Co_4 on TiN(111) terminated by a complete O layer in the sites of the next N layer, with one-third of the O atoms carrying H, lowest form found, unreacted with the surface by RPBE (remark: the same calculation in r2SCAN+rVV10 missed its lab check; rests on an intact structure that is metastable against reacting with the surface; an idealized termination) => cluster binding energy per atom vs. separated adatoms on the surface (positive = bound) 1.09 eV, detachment energy of one atom to an isolated adatom 1.63 eV, energy per atom relative to the bulk metal 2.20 eV, cluster binding energy per atom with respect to atoms in vacuum (> 0 if bound) 2.15 eV, fragmentation energy into adsorbed clusters of 2 and 2 atoms 1.89 eV